Computed values

| compound | system | functional | remark | result |
|---|---|---|---|---|
| Al(CH3)3F* + MoOF3* → Al(CH3)2F* + MoO(CH3)F3* on Mo(110) | - | harmonic transition-state theory on RPBE//rev-vdW-DF2 | a pose with a barely broken bond is lower; only an estimate, as no saddle converged; further bonds break past the saddle | log10 of the backward rate constant in s⁻¹ (300 °C, per site at unit coverages) 3.4 |
| Al(CH3CH(CH2)CH3)2Cl(ad) → Al(CH3CH(CH2)CH3)Cl(ad) + CH3CH(CH2)CH3(ad) on IrAl(110) (Al/Ir-terminated) | - | harmonic transition-state theory on optB88-vdW//rev-vdW-DF2 | the same calculation in rev-vdW-DF2 missed its lab check on barriers | log10 of the backward rate constant in s⁻¹ (300 °C, per site at unit coverages) 4.7; log10 of the reaction probability per collision from the gas (300 °C) 0.0 |
| elementary step MoF6* → MoF5* + F* on Si-terminated MoSi2(112) (tetragonal phase) at an initial F* coverage of 9.7 nm⁻² | 1.24 nm² cell | harmonic transition-state theory on RPBE//rev-vdW-DF2 | the surface itself rearranges; the layer rearranges into a higher form than its reference, and a lower one may exist; an adsorbed state may be short-lived; it may split as it lands; the barrier may be too high, as the path starts above the reactants' lowest state; may include a further rebuilding of the surface | log10 of the backward rate constant in s⁻¹ (300 °C, per site at unit coverages) 13.1 |
| cleavage of iodine from surface-bound SiI2N(CH3)2, with SiIN(CH3)2 and I both staying adsorbed, on TaSi2(10-12) terminated by silicon | - | harmonic transition-state theory on optB88-vdW//rev-vdW-DF2 | the same calculation in rev-vdW-DF2 missed its lab check on barriers; the surface itself rearranges | log10 of the backward rate constant in s⁻¹ (300 °C, per site at unit coverages) 4.5 |
| SiClI* dissociation to SiCl* + I* on the NiSi(111) surface exposing both Ni and Si | - | harmonic transition-state theory on rev-vdW-DF2 | this method missed its lab check on barriers; the saddle has no imaginary mode on a rigid slab; the surface itself rearranges; the barrier may be too low, as DFT didn't follow the whole path | log10 of the backward rate constant in s⁻¹ (300 °C, per site at unit coverages) 5.1 |
| H2O* → OH* + H* on Ru(0001) precovered with 11.8 O/nm² | 1.02 nm² cell | harmonic transition-state theory on r2SCAN+rVV10//rev-vdW-DF2 | the same calculation in rev-vdW-DF2 missed its lab check on clean surfaces' barriers | log10 of the backward rate constant in s⁻¹ (300 °C, per site at unit coverages) 8.6; log10 of the reaction probability per collision from the gas (300 °C, if the layer doesn't block it) -4.8 |
| the reaction Al(CH3CH(CH2)CH3)(N(CH3)2)* → Al(N(CH3)2)* + CH3CH(CH2)CH3* on Al-terminated Al3Ti(110) | - | harmonic transition-state theory on r2SCAN+rVV10//rev-vdW-DF2 | the same calculation in rev-vdW-DF2 missed its lab check on barriers; a lower minimum than the products' lies just after the saddle | log10 of the backward rate constant in s⁻¹ (300 °C, per site at unit coverages) 13.1 |
| Si3H8* → SiH3SiH2SiH2* + H* on the Si-terminated tetragonal WSi2(112) surface | - | harmonic transition-state theory on RPBE//rev-vdW-DF2 | - | log10 of the backward rate constant in s⁻¹ (300 °C, per site at unit coverages) -1.3; log10 of the reaction probability per collision from the gas (300 °C) -10.7 |
| the reaction Ti(CH3)2* → Ti(CH2)(CH3)* + H* on Si-terminated C49-TiSi2(021) (axes a < c < b) | - | harmonic transition-state theory on optB88-vdW//rev-vdW-DF2 | the same calculation in rev-vdW-DF2 missed its lab check on barriers; the barrier may be far too high, as the path may not begin at the reactant's lowest pose | log10 of the backward rate constant in s⁻¹ (300 °C, per site at unit coverages) 3.9 |
| reaction Cu(C2H5)* → Cu* + C2H5* on Al-terminated θ-CuAl2(001) | - | harmonic transition-state theory on r2SCAN+rVV10//rev-vdW-DF2 | the same calculation in rev-vdW-DF2 missed its lab check on barriers; the surface itself rearranges | log10 of the backward rate constant in s⁻¹ (300 °C, per site at unit coverages) 6.5 |
| reaction SiHC(CH3)(NCH3)2* → Me-amd* + SiH* on Ir(111) | Me-amd: N,N'-dimethylacetamidinate | harmonic transition-state theory on RPBE//rev-vdW-DF2 | no saddle, as the path falls straight to the products; a reactant or product has no intact minimum | log10 of the backward rate constant in s⁻¹ (300 °C, per site at unit coverages) -7.0 |
| dissociation of adsorbed HCl into Cl* and H* on Rh(111) at a Cl precoverage of 4.0 nm⁻² | 1.01 nm² cell | harmonic transition-state theory on rev-vdW-DF2 | this method missed its lab check on clean surfaces' barriers; the saddle is mainly another motion than the bond's breaking | log10 of the backward rate constant in s⁻¹ (300 °C, per site at unit coverages) 5.3 |
| the reaction CuCl* + Si* → Cu* + SiCl* on Cu(111) | - | harmonic transition-state theory on optB88-vdW//rev-vdW-DF2 | the same calculation in rev-vdW-DF2 missed its lab check on barriers; the saddle is only one stage's, and another may be higher; DFT didn't follow the whole path | log10 of the backward rate constant in s⁻¹ (300 °C, per site at unit coverages) 11.4 |
| breakdown of CCC already adsorbed on Co/Si-terminated CoSi(100) into C2* and adsorbed C | - | harmonic transition-state theory on RPBE//rev-vdW-DF2 | the surface itself rearranges | log10 of the backward rate constant in s⁻¹ (300 °C, per site at unit coverages) 8.8 |
| the reaction Ta(NH3)Cp(CO)2* → TaCp(CO)2* + NH3* on N-terminated ε-TaN(10-11) | - | harmonic transition-state theory on rev-vdW-DF2 | this method missed its lab check on barriers; the barrier may be far too high, as the path may not begin at the reactant's lowest pose; only an estimate, as no saddle converged | log10 of the backward rate constant in s⁻¹ (300 °C, per site at unit coverages) 3.3 |
| CHNH2(ads) → NH2(ads) + CH(ads) on NbSi2(10-12) with Si termination | - | harmonic transition-state theory on optB88-vdW//rev-vdW-DF2 | the same calculation in rev-vdW-DF2 missed its lab check on barriers | log10 of the backward rate constant in s⁻¹ (300 °C, per site at unit coverages) -6.9 |
| Mo(NH2)Cl* + H* → Mo(NH2)* + HCl* on the Mo/N-terminated β-Mo2N(001) surface | - | harmonic transition-state theory on rev-vdW-DF2 | this method missed its lab check on barriers; the saddle is only one stage's, and another may be higher; DFT didn't follow the whole path | log10 of the backward rate constant in s⁻¹ (300 °C, per site at unit coverages) 9.9 |
| Co(CH3N(CH3)CH2CHN(CH3)CH3)Cl2* → CoCl2* + CH3N(CH3)CH2CHN(CH3)CH3* on Co(0001) | - | harmonic transition-state theory on optB88-vdW//rev-vdW-DF2 | the same calculation in rev-vdW-DF2 missed its lab check on barriers; a reactant or product has no intact minimum | log10 of the backward rate constant in s⁻¹ (300 °C, per site at unit coverages) 5.8 |
| AlH(CH3)2Cl(ads) + TiCl3(ads) → Al(CH3)2Cl(ads) + TiHCl3(ads) on Al-terminated γ-TiAl(110) | - | harmonic transition-state theory on RPBE//rev-vdW-DF2 | the barrier may be far too high, as the path may not begin at the reactant's lowest pose; the path may not begin at the reactant's pose; no saddle, as the path falls straight to the products | log10 of the backward rate constant in s⁻¹ (300 °C, per site at unit coverages) 3.4 |
| the reaction O2* → 2 O* on Ru/Si-terminated CsCl-type RuSi(110) precovered with 13.4 O per nm² | 0.97 nm² cell | harmonic transition-state theory on RPBE//rev-vdW-DF2 | the surface itself rearranges; the layer rearranges into a lower form than its reference; the layer has a lower arrangement that the search missed; the layer rearranges into a higher form than its reference, and a lower one may exist; may include a further rebuilding of the surface; the path may rise further; only an estimate, as no saddle converged | log10 of the backward rate constant in s⁻¹ (300 °C, per site at unit coverages) -12.3 |
| reaction Ni(tmeda)Cl* + AlH(CH3)2Cl* → Ni(tmeda)(CH3)Cl* + AlH(CH3)Cl* on Al/Ni-terminated NiAl(110) | tmeda: tetramethylethylenediamine | harmonic transition-state theory on r2SCAN+rVV10//rev-vdW-DF2 | the same calculation in rev-vdW-DF2 missed its lab check on barriers; a bond is so stretched that an adsorbate may be little more than its pieces; only an estimate, as no saddle converged; further bonds break past the saddle | log10 of the backward rate constant in s⁻¹ (300 °C, per site at unit coverages) 2.0 |
| SiI3N(C(CH3)(NCH3))(CH3)* → Me-amd* + SiI3* on the Si-terminated CoSi2(111) surface | Me-amd: N,N'-dimethylacetamidinate | harmonic transition-state theory on rev-vdW-DF2 | this method missed its lab check on barriers; only an estimate, as no saddle converged | log10 of the backward rate constant in s⁻¹ (300 °C, per site at unit coverages) -6.8; log10 of the reaction probability per collision from the gas (300 °C) -6.6 |